Crystal & Space group & Case & measured & Functional & Result \\
\hline
layered perovskite strontium pyroniobate & Cmc2$_1$ & (001) plane strained biaxially by -1.5% & unstrained Sr2Nb2O7 (layered perovskite, Cmc21): band gap = 3.9 eV & DFT-HSE06 & computed smallest direct gap 4.654 eV \\
silver gallium diselenide (AgGaSe$_2$) & P4$_2$/m & - & AgGaSe2 (I-42d): band gap = 1.8 eV & DFT-HSE06 & computed smallest direct gap 3.663 eV; shear modulus (Hill average) 3.82 GPa; Young's modulus (Hill average) 9.38 GPa; elastic constant C11 12.29 GPa; elastic constant C12 -3.41 GPa; elastic constant C13 1.85 GPa \\
CdTeMoO$_6$ & P-42$_1$m & uniaxially strained by +2% along [110] & unstrained CdTeMoO6 (tetragonal, P-421m): band gap = 3.59 eV & rVV10 & computed smallest direct gap 3.119 eV \\
CdClI & P21/m & - & - & DFT-HSE06 & computed smallest direct gap 3.417 eV \\